Task: estimate the r2SCAN+SOC result for BaPd₂Ga (Pmmn, #59) (remark: doubtful: it includes the strain energy of another functional's geometry).
Answer: formation energy from the elements -0.73 eV atom⁻¹

Q: What does HSE06 hybrid DFT give for TiV₃In₂Ge₂ (P3m1, #156)?
A: The cell volume per atom is 17.5 A^3/atom.

Task: estimate the TASK result for CsKNa₂Mg₄P₄ (I4mm, #107).
Answer: electron effective mass m* 0.51 m_e

Task: estimate the r2SCAN+SOC result for Hg₂CdTe₃ (I4/mmm, #139).
Answer: density of states N(E) averaged over approximately EF ± 0.2 eV 0.473 states/eV per atom

Q: What does r2SCAN meta-GGA give for Cs₂MgClI₃ (Immm, #71)?
A: The Debye characteristic temperature from elastic data is 116.7 K.

Task: estimate the HSE06 hybrid DFT result for Mg2AgAlTe4 (I-42m) (-1% biaxial strain in the (100) plane).
Answer: electron effective mass m* 0.17 m_e

Q: What does r2SCAN meta-GGA give for Ge₂Sb₂Se₅ (Cm, #8) (+1.5% uniaxial strain parallel to [100]) (remark: doubtful: the cells may differ in a second way, such as a distortion that only some of them made, so their differences needn't come from the stated change)?
A: The lattice parameter c is 9.146 Å, the ρ_calc is 5.410 g cm⁻³, the average nearest-neighbor distance is 2.606 Å, the minimum first-shell distance around Sb is 2.627 Å, the longest center-to-vertex distance in the Sb coordination polyhedron is 3.125 Å and the mean lateral strain ε_lat is -0.601 %.

Task: estimate the r2SCAN meta-GGA result for Ta₃Co₄Ge₄ (Immm, #71).
Answer: ρ_calc 11.82 g cm⁻³, average nearest-neighbor distance 2.409 Å, a 3.750 Å, b-axis lattice constant 6.463 Å, lattice parameter c 12.39 Å and avg. 1NN shell distance (Ta site) 2.740 Å